compound  system  theory  remark  result
amorphous HfO₂ with 6.7 OH/nm²  reaction O-H* + SiMe2(nBu)(NMe2) → O-SiMe2(nBu)* + HNMe2 (SiMe2(nBu)(NMe2) = butyl(dimethylamino)dimethylsilane), 1.19 nm² supercell  r2SCAN+rVV10  this method missed its lab check on barriers; one patch of a glass that a learned potential made  ETS relative to the separated reactants -0.33 eV
clean (111) surface of copper  reaction Ru(EtCp)2 → Ru(EtCp)* + EtCp* (Ru(EtCp)2 = bis(ethylcyclopentadienyl)ruthenium) at a full inhibitor layer of iodoethane (bound by EtI → C2H5* + I*; 2.7 per nm²), less one molecule per cell,, 1.48 nm² supercell  rev-vdW-DF2//r2SCAN+rVV10  not checked against measurements; an unconfirmed saddle; the inhibitors move aside, over an unknown barrier  ETS relative to the separated reactants 1.56 eV; surface reaction barrier starting from the adsorbed state 2.49 eV; ΔETS, inhibited minus uninhibited surface, each at its best site 1.46 eV
clean (0001) surface of ruthenium  reaction Ru(EtCp)2 → C14H17Ru* + H* (by C-H scission; Ru(EtCp)2 = bis(ethylcyclopentadienyl)ruthenium) at a full inhibitor layer of 3-hexyne (bound by hexyne → C6H9* + ½ H2; 3.2 per nm²), 1.57 nm² supercell  optB88-vdW//r2SCAN+rVV10  not checked against measurements; an unconfirmed saddle  ETS relative to the separated reactants 1.26 eV; surface reaction barrier starting from the adsorbed state 2.18 eV; ΔETS, inhibited minus uninhibited surface, each at its best site 2.94 eV
clean (110) surface of molybdenum  reaction MoO2Br2 → MoO2Br* + Br* at a full inhibitor layer of acetic acid (bound by AcOH → C2H3O* + O* + ½ H2; 3.9 per nm²), less one molecule per cell,, 1.54 nm² supercell  optB88-vdW//r2SCAN+rVV10  not checked against measurements; an unconfirmed saddle  ETS relative to the separated reactants -2.17 eV; surface reaction barrier starting from the adsorbed state 0.63 eV
wz-CoO(0001) with 5.7 bridging OH nm⁻², as a model of the native oxide on cobalt  reaction OH* + aniline → NHPh* + H2O, 1.40 nm² supercell  r2SCAN+rVV10  this method missed its lab check on barriers  ETS relative to the separated reactants -0.79 eV
amorphous Al2O3 with 7.2 OH per nm²  reaction O-[C3H9Si]* + AlMe3 → O-AlMe2* + [C3H9Si]Me (AlMe3 = trimethylaluminium) at a full inhibitor layer of (dimethylamino)trimethylsilane (bound by SiMe3(NMe2) + H* → SiC3H9* + C2H7N; 2.7 per nm²), less one molecule per cell,, 1.11 nm² cell  r2SCAN+rVV10  not checked against measurements; from a constrained structure, not a true saddle; one patch of a glass that a learned potential made; the slab has a lower form  ETS relative to the separated reactants 0.23 eV; surface reaction barrier starting from the adsorbed state 2.03 eV
hydrogenated amorphous silicon carbonitride (SiCN:H) with 39% H (modelled as Si36N22C28H54)  reaction Si-CH3 + H2O → Si-OH + CH4 of one molecule with one Si-CH3 bond, lowest found in a search over such bonds  PBE0-D3(BJ) on r2SCAN+rVV10 geometries  barely checked against measurements; the glass is a bond-switching model; probably about 0.2 eV too low, to judge by coupled cluster on molecules  transition-state energy relative to the gas-phase molecule and pristine glass 1.47 eV
model native oxide of W: a-WO₃, 4.1 OH nm⁻²  reaction O-H* + MoO2Cl2 → O-MoO2Cl* + HCl at a full inhibitor layer of butanethiol (bound by BuSH + OH* → C4H9S* + H2O; 4.1 per nm²), less one molecule per cell,, 1.46 nm² supercell  ωB97M-V//r2SCAN+rVV10  not checked against measurements; one patch of a glass that a learned potential made  ETS relative to the separated reactants 0.42 eV; surface reaction barrier starting from the adsorbed state 1.31 eV; ΔETS, inhibited minus uninhibited surface, each at its best site 0.62 eV; ΔE, separated reactants → adsorbed products -1.04 eV; ΔE_rxn (separated reactants → separated products) -0.67 eV
bare W(110)  reaction Mo(cht)(CO)3 → C10H7MoO3* + H* (by C-H scission; Mo(cht)(CO)3 = tricarbonyl(cycloheptatriene)molybdenum) at a full inhibitor layer of trimethoxy(propyl)silane (bound by Si(nPr)(OMe)3 → SiC5H13O2* + CH2O* + ½ H2; 2.0 per nm²), less one molecule per cell,, 1.48 nm² cell  rev-vdW-DF2//r2SCAN+rVV10  not checked against measurements; the reference layer relaxed to a lower form  ETS relative to the separated reactants -3.66 eV; surface reaction barrier starting from the adsorbed state 1.29 eV; ΔETS, inhibited minus uninhibited surface, each at its best site 1.59 eV; ΔE, separated reactants → adsorbed products -4.47 eV
methylated amorphous SiO2 (a model of SiOCH), with 2.8 Si-CH3 and 1.4 OH per nm²  reaction O-[C4H12NSi]* + Ru(dmpd)2 → O-Ru(dmpd)* + [C4H12NSi]dmpd (Ru(dmpd)2 = bis(2,4-dimethylpentadienyl)ruthenium) at a full inhibitor layer of bis(dimethylamino)dimethylsilane (bound by SiMe2(NMe2)2 + H* → SiC4H12N* + C2H7N; 0.7 per nm²), 1.45 nm² cell  r2SCAN+rVV10  not checked against measurements; from a constrained structure, not a true saddle; one patch of a glass that a learned potential made; the slab may have a lower form  ETS relative to the separated reactants 4.02 eV; surface reaction barrier starting from the adsorbed state 4.75 eV
β-phase Si₃N₄(0001) covered by 6.0 OH and 6.0 NH per nm²  reaction O-[C3H9Si]* + HfCl4 → O-HfCl3* + [C3H9Si]Cl at a full inhibitor layer of (dimethylamino)trimethylsilane (bound by SiMe3(NMe2) + H* → SiC3H9* + C2H7N; 2.0 per nm²), less one molecule per cell,, 1.50 nm² supercell  r2SCAN+rVV10  not checked against measurements; the slab has a lower form  ETS relative to the separated reactants 1.55 eV; surface reaction barrier starting from the adsorbed state 3.37 eV; ΔE, separated reactants → adsorbed products -0.23 eV; ΔE_rxn (separated reactants → separated products) 0.40 eV
amorphous TiO2 with 4.1 OH per nm²  reaction [C2H3O2]* + Ru(tmm)(CO)3 → [C2H3O2]Ru(tmm)(CO)2* + CO (Ru(tmm)(CO)3 = tricarbonyl(trimethylenemethane)ruthenium) at a full inhibitor layer of acetic acid (bound by AcOH + OH* → C2H3O2* + H2O; 4.1 per nm²), less one molecule per cell,, 1.46 nm² cell  r2SCAN+rVV10  not checked against measurements; an unconfirmed saddle; one patch of a glass that a learned potential made  ETS relative to the separated reactants 1.23 eV; surface reaction barrier starting from the adsorbed state 2.02 eV